Calculated properties

When gallium on the aluminum site near the interface of Al<sub>2</sub>O<sub>3</sub> on cation-terminated In<sub>0.5</sub>Ga<sub>0.5</sub>As(001) (1.6 Å into the amorphous Al2O3 from interface 2, the lower cation-terminated (001) face of In0.5Ga0.5As against Al2O3, at a site bonded to 4 O) is calculated with HISS (remark: one site in one model; shallow levels aren't counted; includes a wider rearrangement of the stack), the defect charge q stable over the whole In<sub>0.5</sub>Ga<sub>0.5</sub>As bandgap is 0.00 e.